DFT results

Pb4SSe2Te (C2/m) was studied in PBEsol (remark: without LO-TO splitting), where its highest phonon wavenumber at q = 0 (without LO–TO splitting) equals 174 cm-1.
Na3AgTa2Sb2O12 (R3) was studied in PBEsol, where its directionally averaged hole effective mass (harmonic mean) equals 2.198 m_e.
Within PBE0@PBE, the (100) surface of CdSn2O3 (C2/m) (4.6 Å film) is found to have an ionization potential of 5.4 eV.
Within PW91, a (010)-oriented Ni2Cu3Al5 surface (Cm) (4.0 Å thin film) (remark: doubtful: it includes the strain energy of another functional's geometry) is found to have a surface energy of 1.6 J/m².